First-principles data

wurtzite GaN, Ca_{Ga}-Fe_{Ga} pair, charge -1, spin 5/2, about Cs symmetry by HSE → total spin-up minus spin-down population of the Ca atoms 0.01 electrons, total spin-up minus spin-down population of the Fe atoms 4.09 electrons, total spin-up minus spin-down population of the Ga atoms 0.11 electrons, total spin-up minus spin-down population of the N atoms 0.79 electrons